W substituting for Al at the (101)[010] symmetric tilt grain boundary in θ-CuAl2, 4.34 solute atoms per nm² by r²SCAN (remark: a lower structure of the clean boundary exists) => minimum W-Al distance 2.60 Å, minimum W-Cu distance 2.83 Å, expansion normal to the boundary relative to the clean boundary -0.08 Å
W substituting for Ni at the Σ3 (112)[1-10] symmetric tilt grain boundary in CsCl-type NiAl, 2.49 solute atoms per nm² by r²SCAN => minimum W-Al distance 2.51 Å, minimum W-Ni distance 2.79 Å, Bader partial charge on the W solute -3.02 e, expansion normal to the boundary relative to the clean boundary 0.12 Å